compound; space group; system; functional; remark; κ_lat(300 K) at a defect concentration of 1×10¹⁷ cm⁻³ [W m-1 K-1]; lattice component of the thermal conductivity at 300 K with 1 × 10¹⁸ defects per cm³ [W m-1 K-1]; lattice thermal conductivity at 300 K for a defect concentration of 1 × 10¹⁹ cm⁻³ [W m-1 K-1]; κ_L at 300 K with 1 × 10²⁰ defects/cm³ [W m-1 K-1]
3C-silicon carbide; #216; Ir atom occupying a Si lattice site (Ir_{Si}), charge state +1, free-carrier scattering neglected; r2SCAN + T-matrix and Boltzmann transport; "this method missed its lab check on dopants that give free carriers; the defect's scattering is probably a little low"; 499; 470; 371; 175